Simulation summary

We ran optB88-vdW//rev-vdW-DF2 on the reaction SiHCl₃* → SiHCl₂* + Cl* on Si-terminated tetragonal MoSi₂(112) precovered with 4.0 PF₃ per nm² (surface cell area 1.24 nm²) (remark: the same calculation in rev-vdW-DF2 missed its lab check on clean surfaces' barriers; the layer has a lower arrangement that the search missed; the search may have missed a lower arrangement of the layer; any barrier to entering the layer is left out; only an estimate, as no saddle converged) and found that its energy of the transition state relative to the gas-phase reactant is 0.04 eV.
We ran rev-vdW-DF2 on the band of the rock of CH3 bonded to N (mixed with the antisymmetric N-C stretch of CH3 bonded to N; the 3rd highest in wavenumber of 3 such; 2 modes per cell) at the reacting site before the step NMe2* → MeN=CH2* + H* (earlier: NMe2 is adsorbed alone) on bare Ru(0001) (1.0 nm² cell) (remark: such values missed their lab check in r2SCAN+rVV10) and found that its harmonic wavenumber (intensity-weighted mean) is 1021 cm-1.
When the gas-phase ligand exchange Pt(CH3)2(cod) + SiH2Cl2 → PtH(CH3)(cod) + SiHCl2CH3 (cod: 1,5-cyclooctadiene) is calculated with PBE0-D3(BJ)//ωB97X-D3(BJ) (remark: not checked against measurements; part of the path wasn't followed, so the barrier may be higher), the transition-state enthalpy at 298 K (relative to the separated reactants, singlet path, step 1 of 2) is 37.5 kJ/mol.
When an O vacancy near the interface of HfO2/SiO2 on Si(001) (model 2) (3.7 Å into the amorphous HfO2 from interface 3, the second interface of SiO2 with HfO2, at a site bonded to 3 Hf, Fermi level at the VBM of Si, against O2 molecules) is calculated with DFT-r2SCAN (remark: one site in one model; a lower structure may be missing; not checked against measurements), the formation energy (charge +2) is 4.48 eV.
We ran r2SCAN on HSE06 geometries on a Ca_Al-Mg_Al pair in AlN (aluminum nitride) (charge -1, spin 1/2, about Cs symmetry, nucleus: Al with 4 N at 1.88 to 1.90 Å, 3.22 Å from the atom with the most spin) and found that its quadrupole coupling eQVzz/h of ²⁷Al is 2.22 MHz and its net spin on the atom (in its Voronoi cell) is -0.001 electrons.
We ran DD-PBE0 on HSE06 geometries on a Ca_Y-Ca_Y pair in bixbyite yttrium oxide (charge -1, spin 1/2, on the Y site with 6 O at a mean 2.28 Å and the Y site with 6 O at a mean 2.28 Å, about C1 symmetry, nucleus: Y with 6 O at 2.25 to 2.29 Å, 2.29 Å from the atom with the most spin) (remark: this charge is never the stable one) and found that its net spin on the atom (in its Voronoi cell) is -0.011 electrons.
When the band of the Hf-Cl stretch of Cl bonded to Hf (the lower in wavenumber of 2 such; one mode per cell) at the reacting site after the step O-HfCl3* + H2O → O-HfCl2(OH)* + HCl (earlier: HfCl4 binds at O-H and loses Cl as HCl) on amorphous HfO2 with 6.7 OH per nm² (1.2 nm² cell) is calculated with DFT-PBEsol (remark: such values missed their lab check in r2SCAN+rVV10; one small patch, and a learned potential made the glass; the product may have lower forms; less sure, as it couples to atoms that were held), the harmonic wavenumber is 304 cm-1.
We ran DFT-r2SCAN on O vacancy with added F near the amorphous SiO₂/amorphous InGaZnO₄ interface (model 2) (6.6 Å into the a-InGaZnO₄ from interface 1) (remark: one site in one model; a nearby site is lower; a lower state of another sort isn't counted; a lower structure may be missing; not checked against measurements) and found that its binding energy (positive if bound) relative to interstitial F 7.0 Å into the amorphous InGaZnO4 (Fermi level at the VBM of amorphous InGaZnO4) is 2.85 eV.